formula  space group  theory  result
thulium iron silicide (TmFe3Si2)  Pmmn  DFT-r2SCAN  density 7.59 g/cm³; energy above competing phases 55 meV/atom; states at Fermi level 0.48 per eV per atom
potassium magnesium antimonide (KMgSb)  P4/nmm  DFT-r2SCAN  density 3.21 g/cm³; energy above competing phases -125 meV/atom; cohesive energy 2.45 eV/atom
uranium tin telluride (USnTe4)  P2/m  r²SCAN+rVV10  density 6.86 g/cm³; energy above competing phases 151 meV/atom; cohesive energy 3.73 eV/atom; states at Fermi level 0.40 per eV per atom
PrCuSn2 intermetallic  Cmcm  DFT-r2SCAN  density 7.68 g/cm³; energy above competing phases 24 meV/atom; states at Fermi level 0.19 per eV per atom
Cd2MgSSe2  Cmc21  r²SCAN+rVV10  density 4.61 g/cm³; energy above competing phases 42 meV/atom; cohesive energy 3.17 eV/atom
SSeZn2  P-4m2  DFT-PBEsol  density 4.84 g/cm³; energy above competing phases 10 meV/atom
Ba2O7Sb2  P-1  DFT-r2SCAN  density 5.52 g/cm³; energy above competing phases 139 meV/atom; cohesive energy 4.76 eV/atom
Ti4C3  C2/m  r²SCAN+rVV10  density 4.71 g/cm³; energy above competing phases 115 meV/atom; cohesive energy 6.97 eV/atom; states at Fermi level 0.36 per eV per atom
cadmium zinc selenide (Cd3ZnSe4)  P-43m  r²SCAN+rVV10  density 5.57 g/cm³; energy above competing phases 9 meV/atom; cohesive energy 2.80 eV/atom
Ti6PdSn intermetallic  Pm-3  DFT-r2SCAN  density 6.29 g/cm³; energy above competing phases 22 meV/atom; cohesive energy 4.75 eV/atom; states at Fermi level 1.00 per eV per atom
mercury manganese aluminum selenide (HgMnAl4Se8)  P-4  DFT-r2SCAN  density 4.61 g/cm³; energy above competing phases 1 meV/atom; cohesive energy 3.65 eV/atom
yttrium indium telluride (YInTe2)  R-3m  DFT-r2SCAN  density 5.59 g/cm³; energy above competing phases 22 meV/atom; cohesive energy 3.92 eV/atom
Lu8MoO32Y7  Cm  DFT-r2SCAN  density 7.36 g/cm³; cohesive energy 6.42 eV/atom
GeInSe3  P-31m  r²SCAN+rVV10  density 5.50 g/cm³; energy above competing phases -41 meV/atom; cohesive energy 3.48 eV/atom
Dy2Be2GeO7  P-421m  DFT-r2SCAN  density 6.71 g/cm³; energy above competing phases -17 meV/atom
RbNdS2  R-3m  r²SCANh  density 4.14 g/cm³; energy above competing phases -174 meV/atom